Simulation summary

Q: What does LAK on r²SCAN geometries give for an O atom (bonded to 1 In, 1 Ga and 1 Zn; 3.24 Å from the defect) at an O vacancy (charge +2; the missing O was bonded to 2 In and 1 Ga; nearest metals In at 2.5 Å, Ga at 3.0 Å, In at 3.0 Å, Zn at 3.1 Å and In at 3.3 Å) in low-density amorphous InGaZnO<sub>4</sub> (5.53 g/cm³) (remark: such values missed their lab check; a learned potential made the glass)?
A: The quadrupole coupling C_Q of ¹⁷O is 4.10 MHz.